First-principles data

We ran GAM on a neutral oxygen vacancy (next to 1 Ga and 1 Ge) in trigonal Sr3Ga3Ge2TaO14 (P321) (46-atom cell, from the pure elements) (remark: doubtful: it includes the strain energy of another functional's geometry) and found that its E_f is 3.44 eV.
When a neutral phosphorus vacancy in hexagonal Ti6BP2 (P-62m) (27-atom cell, from the pure elements) is calculated with hybrid DFT (HSE06) (remark: doubtful: it includes the strain energy of another functional's geometry), the E_f is 5.55 eV.
When a neutral aluminum vacancy in orthorhombic AlB4N5 (Imm2) (50-atom cell, from the pure elements) is calculated with hybrid DFT (HSE06), the E_f is 6.14 eV.
We ran SCAN on a neutral tellurium vacancy (site 6 of 6) in trigonal Cd3BeMg2Te6 (P3m1) (48-atom cell, from the pure elements) (remark: doubtful: it includes the strain energy of another functional's geometry) and found that its E_f is 3.10 eV.
We ran SG4 on a neutral S vacancy in Ga2S2Se (I41md) (40-atom cell, from the pure elements) (remark: doubtful: it includes the strain energy of another functional's geometry) and found that its E_f is 2.33 eV.
When a neutral germanium vacancy in monoclinic Ni3PdGeSi3 (Pm) (32-atom cell, from the pure elements) is calculated with MACE-MPA-0 (machine-learned potential), the E_f is 1.20 eV.
We ran MS0 on a neutral aluminum vacancy in tetragonal AlGaBeSe4 (I-4) (56-atom cell, from the pure elements) (remark: doubtful: it includes the strain energy of another functional's geometry) and found that its E_f is 5.17 eV.
We ran DFT (PBEsol) on a neutral molybdenum vacancy in tetragonal Al4Ir5Mo (P4/mmm) (40-atom cell, from the pure elements) and found that its E_f is 3.35 eV.
We ran DFT (PBEsol) on a neutral titanium vacancy (site 1 of 2) in orthorhombic SnNbTi2 (Ama2) (32-atom cell, from the pure elements) and found that its E_f is 1.92 eV.
We ran DFT (PBEsol) on a neutral indium vacancy (site 1 of 3) in monoclinic Ga5In3N8 (Pm) (32-atom cell, from the pure elements) and found that its E_f is 5.98 eV.
We ran AM05 on a neutral titanium antisite on the silicon site (next to 4 Si, 2 Ta and 2 Ti) in orthorhombic Ta2TiZrSi8 (Amm2) (36-atom cell, from the pure elements) (remark: doubtful: it includes the strain energy of another functional's geometry) and found that its E_f is 0.53 eV.
When a neutral sulfur antisite on the antimony site (site 3 of 3) in a sheet of Sb6STe8 (30-atom cell, from the pure elements) is calculated with DFT (PBEsol), the E_f is 1.48 eV.
When a neutral silicon antisite on the zirconium site (13-fold site) in orthorhombic Pt4Zr3Si4 (Immm) (33-atom cell, from the pure elements) is calculated with hybrid DFT (HSE06) (remark: doubtful: it includes the strain energy of another functional's geometry), the E_f is 4.35 eV.
We ran PET-OMAD-S (machine-learned potential) on a neutral gold vacancy (site 2 of 3) in orthorhombic CuAg6Au5 (Immm) (36-atom cell, from the pure elements) and found that its E_f is 1.04 eV.
We ran vdW-DF2 on a neutral titanium antisite on the aluminum site (next to 3 Al, 2 Mo and 7 Ti) in monoclinic Al3MoTi4 (Cm) (32-atom cell, from the pure elements) (remark: doubtful: it includes the strain energy of another functional's geometry) and found that its E_f is 0.79 eV.
We ran MACE-MPA-0 (machine-learned potential) on a neutral ruthenium vacancy (next to 4 Nb and 8 Ru) in tetragonal CoRu5NbTa (P4/mmm) (32-atom cell, from the pure elements) and found that its E_f is 2.36 eV.
When a neutral nitrogen vacancy in tetragonal AuLaN (P4/nmm) (24-atom cell, from the pure elements) is calculated with PET-OMAD-S (machine-learned potential), the E_f is -1.08 eV.
When neutral xenon in an interstitial position in trigonal ZnMnBaF6 (P312) (27-atom cell, from the pure elements) is calculated with SCAN (remark: doubtful: it includes the strain energy of another functional's geometry), the E_f is 2.14 eV.
We ran DFT (PBEsol) on a neutral Sn vacancy in CsKZnSn (P21/m) (32-atom cell, from the pure elements) and found that its E_f is 1.91 eV.
When a neutral selenium vacancy (site 2 of 4) in trigonal PtSn2S2Se4 (P3m1) (36-atom cell, from the pure elements) is calculated with optB88-vdW (remark: doubtful: it includes the strain energy of another functional's geometry), the E_f is 1.11 eV.
When a neutral Sn-on-Pd antisite (site 4 of 5) in Pd14SnSb (P4/mmm) (32-atom cell, from the pure elements) is calculated with SOGGA11, the E_f is -2.20 eV.
We ran DFT (PBEsol) on a neutral Zn-on-Co antisite in YCo2Zn10 (C2/m) (26-atom cell, from the pure elements) (remark: doubtful: it relaxed to a cell whose proportions differ from the given one's by over 8%) and found that its E_f is -0.18 eV.
We ran r²SCAN+SOC on a neutral arsenic vacancy (site 1 of 2) in orthorhombic Y4As3Sb (Cmmm) (32-atom cell, from the pure elements) (remark: doubtful: it includes the strain energy of another functional's geometry) and found that its E_f is 3.98 eV.
When a neutral native potassium interstitial in trigonal KCsSeF6 (P312) (27-atom cell, from the pure elements) is calculated with hybrid DFT (HSE06) (remark: doubtful: it includes the strain energy of another functional's geometry), the E_f is 0.12 eV.
When neutral oxygen in an interstitial position in tetragonal NiCo5Se8 (I-4m2) (28-atom cell, from the pure elements) is calculated with DFT (PBEsol), the E_f is 0.16 eV.
We ran DFT (PBEsol) on neutral oxygen in an interstitial position in tetragonal Bi2AuCa (P4/nmm) (32-atom cell, from the pure elements) and found that its E_f is -1.96 eV.
When a neutral P vacancy in BaThP2O8 (C2/c) (48-atom cell, from the pure elements) is calculated with DFT (PBEsol) (remark: doubtful: the cell isn't fully relaxed), the E_f is 11.95 eV.
When a neutral gold vacancy (next to 6 Au, 2 Ga and 4 Y) in triclinic Ga4Au7Y3 (P-1) (28-atom cell, from the pure elements) is calculated with PET-MAD-S 1.6 (machine-learned potential) (remark: doubtful: a label or description may not fit the structure that was computed), the E_f is 0.76 eV.
When a neutral Ar interstitial in CdIn2GeN4 (I-42m) (32-atom cell, from the pure elements) is calculated with PET-OMat-S (machine-learned potential), the E_f is 7.39 eV.
When a neutral molybdenum vacancy (site 2 of 3) in trigonal Mo3TiZr2N6 (P312) (36-atom cell, from the pure elements) is calculated with DFT (PBEsol), the E_f is 3.25 eV.
We ran hybrid DFT (HSE06) on a neutral zirconium vacancy in cubic Co6Zr2B (Fm-3m) (36-atom cell, from the pure elements) (remark: doubtful: it includes the strain energy of another functional's geometry) and found that its E_f is 3.77 eV.
When a neutral palladium antisite on the magnesium site in rhombohedral ZnPdMgSr (R3m) (32-atom cell, from the pure elements) is calculated with r²SCAN+SOC (remark: doubtful: it includes the strain energy of another functional's geometry), the E_f is -0.49 eV.